First-principles data

[ωB97M-V/SMD//B3LYP-D4] wet chemical oxidation of the Si-Si bond of SiH(SiH3)2-SiH3 (Si cluster model) with aqueous H2O2, +1 explicit H2O, [etchant] = 1 M, multi-step oxidation mechanism (remark: this method missed its lab check; the change with temperature is unreliable): overall free-energy barrier ΔG‡ (80 °C, largest climb from the reactants or any earlier minimum) = 149.0 kJ/mol, base-10 logarithm of the per-bond Eyring rate in s⁻¹ at 80 °C and an etchant concentration of 1 mol L⁻¹ = -9.2
[ωB97M-V/SMD//B3LYP-D4] Ge–H bond of GeH(SiH3)2–H, a SiGe cluster model, cleaved by OH⁻ with N(CH3)4⁺ in water, direct reaction with 1 M pre-associated etchant without forming an adduct, 3 extra explicit solvent waters (remark: this method missed its lab check; the change with temperature is unreliable; rough, as its top isn't a saddle; ωB97M-V's barriers for Ge and SiGe are far above those from measured etch rates): overall free-energy barrier ΔG‡ (80 °C, largest climb from the reactants or any earlier minimum) = 133.3 kJ/mol, log10 k (Eyring, per bond, k in s⁻¹, 80 °C, 1 M preassociated etchant) = -6.9
[ωB97M-V/SMD//B3LYP-D4] the aqueous cleavage of the Si-Si bond of Si(OH)3-SiF3 (a cluster model of silicon) by HF, 3 further explicit waters, etchant at 1 mol/L, associative path (remark: this method missed its lab check; the change with temperature is unreliable): overall free-energy barrier ΔG‡ (80 °C, largest climb from the reactants or any earlier minimum) = 44.7 kJ/mol, base-10 logarithm of the per-bond Eyring rate in s⁻¹ at 80 °C and an etchant concentration of 1 mol L⁻¹ = 6.3
[ωB97M-V/SMD//B3LYP-D4] wet-chemical oxidation of the Si-Si bond in the silicon model cluster SiH3-SiH3 by aqueous H2O2, 1 M etchant, +2 explicit H2O, multi-step oxidation (remark: this method missed its lab check; the change with temperature is unreliable): overall free-energy barrier ΔG‡ (80 °C, largest climb from the reactants or any earlier minimum) = 126.2 kJ/mol, base-10 logarithm of the per-bond Eyring rate in s⁻¹ at 80 °C and an etchant concentration of 1 mol L⁻¹ = -5.8
[ωB97M-V/SMD//B3LYP-D4] Ge(OH)2F-GeH3 + F⁻ reaction in water (Ge-Ge cleavage, Ge cluster model), associative pathway, 3 additional explicit waters, etchant concentration 1 mol/L (remark: this method missed its lab check; the change with temperature is unreliable; B3LYP-D4 and ωB97M-V disagree, so the saddle may be misplaced; a lower path may exist; ωB97M-V's barriers for Ge and SiGe are far above those from measured etch rates): overall free-energy barrier ΔG‡ (80 °C, largest climb from the reactants or any earlier minimum) = 152.4 kJ/mol, base-10 logarithm of the per-bond Eyring rate in s⁻¹ at 80 °C and an etchant concentration of 1 mol L⁻¹ = -9.7
[ωB97M-V/SMD//B3LYP-D4] the aqueous cleavage of the W-O bond of WO2(OH)-OWO2OH (a cluster model of WO3) by HF, 4 further explicit waters, etchant at 1 mol/L, a path on which the metal first binds the new group (remark: this method missed its lab check; the change with temperature is unreliable; the metal has fewer neighbors than in many solids, so may react far more easily than its film; the metal may hold too few waters; ωB97M-V's barriers on metals are below measured ones; forms with a further bridge, which can be much lower, were left out): overall free-energy barrier ΔG‡ (80 °C, largest climb from the reactants or any earlier minimum) = 57.2 kJ/mol, base-10 logarithm of the per-bond Eyring rate in s⁻¹ at 80 °C and an etchant concentration of 1 mol L⁻¹ = 4.4
[ωB97M-V/SMD//B3LYP-D4] cleavage of the Si–O bond in Si(OH)3-OH by aqueous HF2⁻, associative pathway, 4 additional explicit waters, etchant concentration 1 mol/L (remark: this method missed its lab check; the change with temperature is unreliable): overall free-energy barrier ΔG‡ (80 °C, largest climb from the reactants or any earlier minimum) = 59.7 kJ/mol, base-10 logarithm of the per-bond Eyring rate in s⁻¹ at 80 °C and an etchant concentration of 1 mol L⁻¹ = 4.0
[ωB97M-V/SMD//B3LYP-D4] the aqueous cleavage of the Zr-N bond of Zr(OH)3-NH2 (a cluster model of the oxidised surface of a nitride of Zr) by acid hydrolysis with H3O⁺, 3 further explicit waters, etchant at 1 mol/L, hydrolysis (remark: this method missed its lab check; the change with temperature is unreliable; the metal has fewer neighbors than in many solids, so may react far more easily than its film; the metal may hold too few waters; ωB97M-V's barriers on metals are below measured ones): overall free-energy barrier ΔG‡ (80 °C, largest climb from the reactants or any earlier minimum) = 49.7 kJ/mol, base-10 logarithm of the per-bond Eyring rate in s⁻¹ at 80 °C and an etchant concentration of 1 mol L⁻¹ = 5.5, overall free-energy barrier ΔG‡ (160 °C, largest climb from the reactants or any earlier minimum) = 50.8 kJ/mol, base-10 logarithm of the per-bond Eyring rate in s⁻¹ at 160 °C and an etchant concentration of 1 mol L⁻¹ = 6.8
[ωB97M-V/SMD//B3LYP-D4] the aqueous cleavage of the Si-O bond of SiH(SiH3)2-OH (a cluster model of silicon) by water, 3 further explicit waters, in pure water, associative path (remark: this method missed its lab check; the change with temperature is unreliable): overall free-energy barrier ΔG‡ (80 °C, largest climb from the reactants or any earlier minimum) = 105.8 kJ/mol, log10 of the Eyring rate constant per bond (s⁻¹) in pure water at 80 °C = -2.8, overall free-energy barrier ΔG‡ (160 °C, largest climb from the reactants or any earlier minimum) = 120.5 kJ/mol, log10 of the Eyring rate constant per bond (s⁻¹) in pure water at 160 °C = -1.6
[ωB97M-V/SMD//B3LYP-D4] Si-Ge bond oxidation by H2O2 + F⁻ (aqueous, SiGe cluster model Si(GeH3)2(OH)-GeH3), 3 extra waters included explicitly, relative to the preassociated etchant at 1 M, multistep oxidation path (remark: this method missed its lab check; the change with temperature is unreliable; ωB97M-V's barriers for Ge and SiGe are far above those from measured etch rates): overall free-energy barrier ΔG‡ (80 °C, largest climb from the reactants or any earlier minimum) = 89.4 kJ/mol, log10 k (Eyring, per bond, k in s⁻¹, 80 °C, 1 M preassociated etchant) = -0.4
[ωB97M-V/SMD//B3LYP-D4] the aqueous cleavage of the Si-Si bond of SiH3-SiH3 (a cluster model of silicon) by water, 1 further explicit water, in pure water, direct path with no adduct (remark: this method missed its lab check; the change with temperature is unreliable): overall free-energy barrier ΔG‡ (80 °C, largest climb from the reactants or any earlier minimum) = 160.9 kJ/mol, log10 of the Eyring rate constant per bond (s⁻¹) in pure water at 80 °C = -10.9, overall free-energy barrier ΔG‡ (160 °C, largest climb from the reactants or any earlier minimum) = 170.7 kJ/mol, log10 of the Eyring rate constant per bond (s⁻¹) in pure water at 160 °C = -7.6
[ωB97M-V/SMD//B3LYP-D4] H3PO4-assisted hydrolysis of the Si–Ge bond in the SiGe cluster model Si(GeH3)2(OH)-GeH3 in aqueous solution, direct mechanism with no adduct intermediate, 3 additional explicit waters, etchant concentration 1 mol/L (remark: this method missed its lab check; the change with temperature is unreliable; ωB97M-V's barriers for Ge and SiGe are far above those from measured etch rates): overall free-energy barrier ΔG‡ (80 °C, largest climb from the reactants or any earlier minimum) = 108.9 kJ/mol, base-10 logarithm of the per-bond Eyring rate in s⁻¹ at 80 °C and an etchant concentration of 1 mol L⁻¹ = -3.2, overall free-energy barrier ΔG‡ (160 °C, largest climb from the reactants or any earlier minimum) = 127.1 kJ/mol, base-10 logarithm of the per-bond Eyring rate in s⁻¹ at 160 °C and an etchant concentration of 1 mol L⁻¹ = -2.4
[ωB97M-V/SMD//B3LYP-D4] Ta-N scission by HF at an oxidized Ta nitride surface (aqueous, cluster model TaO(OH)2-NHTaO(OH)2), 1 M etchant, 3 more waters treated explicitly, bond from the metal to the incoming group forms first (remark: this method missed its lab check; the change with temperature is unreliable; the metal has fewer neighbors than in many solids, so may react far more easily than its film; the metal may hold too few waters; ωB97M-V's barriers on metals are below measured ones; forms with a further bridge, which can be much lower, were left out): overall free-energy barrier ΔG‡ (80 °C, largest climb from the reactants or any earlier minimum) = 51.9 kJ/mol, base-10 logarithm of the per-bond Eyring rate in s⁻¹ at 80 °C and an etchant concentration of 1 mol L⁻¹ = 5.2
[ωB97M-V/SMD//B3LYP-D4] Si–N bond scission by aqueous HF/H3PO4 in the SiN_x model cluster Si(NH2)F2-NHSiH3, 3 more waters included explicitly, 1 mol dm⁻³ etchant with its components already associated, proceeds associatively (remark: this method missed its lab check; the change with temperature is unreliable; probably overstates the barrier, as another protonated group would leave first; ωB97M-V's Si-N barriers are far below those from measured etch rates): overall free-energy barrier ΔG‡ (80 °C, largest climb from the reactants or any earlier minimum) = 86.2 kJ/mol, log10 k (Eyring, per bond, k in s⁻¹, 80 °C, 1 M preassociated etchant) = 0.1, overall free-energy barrier ΔG‡ (160 °C, largest climb from the reactants or any earlier minimum) = 86.0 kJ/mol, log10 k (Eyring, per bond, k in s⁻¹, 160 °C, 1 M preassociated etchant) = 2.6
[ωB97M-V/SMD//B3LYP-D4] the aqueous cleavage of the Si-O bond of Si(OH)F2-OH by HF with H3PO4, 3 further explicit waters, etchant at 1 mol/L, its parts already together, associative path (remark: this method missed its lab check; the change with temperature is unreliable): overall free-energy barrier ΔG‡ (80 °C, largest climb from the reactants or any earlier minimum) = 43.7 kJ/mol, log10 k (Eyring, per bond, k in s⁻¹, 80 °C, 1 M preassociated etchant) = 6.4, overall free-energy barrier ΔG‡ (160 °C, largest climb from the reactants or any earlier minimum) = 59.9 kJ/mol, log10 k (Eyring, per bond, k in s⁻¹, 160 °C, 1 M preassociated etchant) = 5.7
[ωB97M-V/SMD//B3LYP-D4] the aqueous cleavage of the Ge-Ge bond of GeH(OH)2-GeH3 (a cluster model of germanium) by acid hydrolysis with H3O⁺, 3 further explicit waters, etchant at 1 mol/L, direct path with no adduct (remark: this method missed its lab check; the change with temperature is unreliable; probably too high, as the hydronium must stay beside the bond; ωB97M-V's barriers for Ge and SiGe are far above those from measured etch rates): overall free-energy barrier ΔG‡ (80 °C, largest climb from the reactants or any earlier minimum) = 205.8 kJ/mol, base-10 logarithm of the per-bond Eyring rate in s⁻¹ at 80 °C and an etchant concentration of 1 mol L⁻¹ = -17.6, overall free-energy barrier ΔG‡ (160 °C, largest climb from the reactants or any earlier minimum) = 223.9 kJ/mol, base-10 logarithm of the per-bond Eyring rate in s⁻¹ at 160 °C and an etchant concentration of 1 mol L⁻¹ = -14.0
[ωB97M-V/SMD//B3LYP-D4] aqueous-phase rupture of the Si–H bond of SiF3-H by the OH⁻ anion, with the N(CH3)4⁺ cation, 3 more waters included explicitly, 1 mol dm⁻³ etchant with its components already associated, proceeds associatively (remark: this method missed its lab check; the change with temperature is unreliable; another path, with a much lower barrier, may be taken instead): overall free-energy barrier ΔG‡ (80 °C, largest climb from the reactants or any earlier minimum) = 103.1 kJ/mol, log10 k (Eyring, per bond, k in s⁻¹, 80 °C, 1 M preassociated etchant) = -2.4
[ωB97M-V/SMD//B3LYP-D4] Ge–Si oxidation by H2O2(aq) in SiGe modeled as the GeHF2-SiH3 cluster, 1 M etchant, +3 explicit H2O, multi-step oxidation (remark: this method missed its lab check; the change with temperature is unreliable; ωB97M-V's barriers for Ge and SiGe are far above those from measured etch rates): overall free-energy barrier ΔG‡ (80 °C, largest climb from the reactants or any earlier minimum) = 86.9 kJ/mol, base-10 logarithm of the per-bond Eyring rate in s⁻¹ at 80 °C and an etchant concentration of 1 mol L⁻¹ = 0.0
[ωB97M-V/SMD//B3LYP-D4] the aqueous cleavage of the Ge-Ge bond of GeH(OH)2-GeH3 (a cluster model of germanium) by HF2⁻ with NH4⁺, 3 further explicit waters, etchant at 1 mol/L, its parts already together, associative path (remark: this method missed its lab check; the change with temperature is unreliable; ωB97M-V's barriers for Ge and SiGe are far above those from measured etch rates): overall free-energy barrier ΔG‡ (80 °C, largest climb from the reactants or any earlier minimum) = 143.4 kJ/mol, log10 k (Eyring, per bond, k in s⁻¹, 80 °C, 1 M preassociated etchant) = -8.3